1. cerium osmium phosphide (CeOsP₂) (R3̄m): r2SCAN shifted to the HSE06 gap refractive index in the long-wavelength limit 5.53, ε_∞ 30.6, n at 589 nm 4.43, static electronic birefringence 0.990, optical anisotropy Δn (589 nm) 0.480, photon energy at which the direct absorption coefficient reaches 1 μm⁻¹ 1.01 eV
2. Cu2ZnHfS4 (I-42m): DFT (r2SCAN) volume per atom 19.7 Å^3/atom
3. Cr-Co compound CrCo₃ (I4/mmm): DFT (r2SCAN) Curie temperature T_C 1230 K, mean-field estimate of the ordering temperature 1490 K, magnon bandwidth 713 meV
4. Yb-In compound Yb₂In (Pnma): DFT (r2SCAN) B_0 36 GPa
5. W₃MoTe₂Se₆ (P3m1): r2SCAN+rVV10 second-order elastic constant C11 184 GPa, second-order elastic constant C12 38.3 GPa, second-order elastic constant C13 11.3 GPa, second-order elastic constant C33 48.2 GPa, second-order elastic constant C44 16.7 GPa, second-order elastic constant C14 0.0 GPa
6. Mg-Pd-Au compound MgPd₁₄Au (Amm2): DFT (r2SCAN) free-carrier plasma frequency 4.39 eV, √⟨v_F²⟩ 3.25 ×10⁵ m/s, λ × ρ_0 10.4 ×10⁻¹⁶ Ω m², lowest plasma frequency ω_p 3.56 eV, ħω_p (max) 4.76 eV, ρ × λ (best axis) 8.89 ×10⁻¹⁶ Ω m²
7. antiperovskite Mn3SnN (Pm-3m): DFT (r2SCAN) modulus of rigidity 59.4 GPa, modulus of elasticity in tension 146 GPa, negative ratio of transverse to axial strain 0.23, ρ 7.24 g/cc, bulk modulus under hydrostatic loading 90.1 GPa, universal elastic anisotropy (A_U) 0.18
8. Mn-Cu-Zn-Ga compound MnCuZnGa (F4̄3m): DFT (r2SCAN) Mn 3d orbital occupancy per atom 5.7, normalized first moment of the occupied Mn 3d projected density of states about E_F -3.22 eV, Cu 3d orbital occupancy per atom 9.8, normalized first moment of the occupied Cu 3d projected density of states about E_F -3.63 eV, Zn 3d orbital occupancy per atom 10, normalized first moment of the occupied Zn 3d projected density of states about E_F -7.98 eV